With r2SCAN+rVV10 with HSE06 band edges, we obtain for the P-3m1 Ho2O2Se (0001)/P-3m1 Mg3Sb2 (0001) heterojunction (remark: 4f levels left out) a barrier height for holes going from Ho2O2Se to Mg3Sb2 of -1.97 eV and a barrier height for electrons going from Mg3Sb2 to Ho2O2Se of 0.48 eV.
Calculations on I-42d MgSiAs2(101) on I-42d AgInS2(101), fit 2 with r2SCAN+rVV10 with dielectric-dependent hybrid r2SCAN band edges (remark: this method missed its lab check) yield a barrier height for holes going from MgSiAs2 to AgInS2 of 0.04 eV and a barrier height for electrons going from AgInS2 to MgSiAs2 of 0.26 eV.
Calculations on the Fm-3m BaSe (100)/Pca21 HfO2 (100) heterojunction with r2SCAN+rVV10 with HSE06 band edges yield a barrier height for holes going from BaSe to HfO2 of 2.89 eV and a barrier height for electrons going from HfO2 to BaSe of -0.48 eV.
Calculations on the C2/c Al2Ge2O7 (100)/P4/mmm Ca3BN3 (110) heterojunction with r2SCAN+rVV10 with HSE06 band edges yield a barrier height for holes going from Al2Ge2O7 to Ca3BN3 of -2.98 eV and a barrier height for electrons going from Ca3BN3 to Al2Ge2O7 of 1.39 eV.
Calculations on the P63/mmc GaS (0001)/F-43m InSb (111)A heterojunction with r2SCAN+rVV10 with HSE06 band edges yield a barrier height for holes going from GaS to InSb of -1.89 eV and a barrier height for electrons going from InSb to GaS of 0.30 eV.
With r2SCAN+rVV10 with HSE06 band edges, we obtain for the R-3m Ba2PCl (0001)/Fm-3m Li2S (111) heterojunction a barrier height for holes going from Ba2PCl to Li2S of 1.03 eV and a barrier height for electrons going from Li2S to Ba2PCl of -1.48 eV.
With r2SCAN+rVV10 with HSE06 band edges, we obtain for the R-3m Bi2Se3 (0001)/Pm-3m SrZrO3 (100) heterojunction a barrier height for holes going from Bi2Se3 to SrZrO3 of 0.38 eV.
With r2SCAN+rVV10 with HSE06 band edges, we obtain for the R-3 CaSnO3 (01-12)/R-3m RbSmO2 (0001) heterojunction (remark: 4f levels left out) a barrier height for holes going from CaSnO3 to RbSmO2 of -3.78 eV and a barrier height for electrons going from RbSmO2 to CaSnO3 of -3.86 eV.